First-principles data

FrMgAuS<sub>2</sub> (Cmme, #67) was studied in r2SCAN+rVV10, where its conduction-band effective mass along b equals 0.37 m_e, its effective mass of electrons along the crystallographic c axis equals 0.49 m_e and its electron effective mass along [100] equals 0.53 m_e.
Within DFT (r2SCAN), KSb<sub>4</sub>O<sub>6</sub>I (P6/mmm, #191) is found to have an effective mass of conduction electrons within the a–b plane of 0.55 m_e and an effective mass of electrons along the crystallographic c axis of 1.3 m_e.
Within r2SCAN+rVV10, C8H6N4 (P-1) is found to have an electron effective mass m<sub>e</sub>* at 2° from a of 5.1 m_e.
Within r2SCAN+rVV10, C<sub>7</sub>H<sub>8</sub>S<sub>3</sub> (P2<sub>1</sub>2<sub>1</sub>2<sub>1</sub>, #19) is found to have a conduction-band effective mass along b of 6.2 m_e, an electron effective mass along [100] of 6.3 m_e and an effective mass of electrons along the crystallographic c axis of 19 m_e.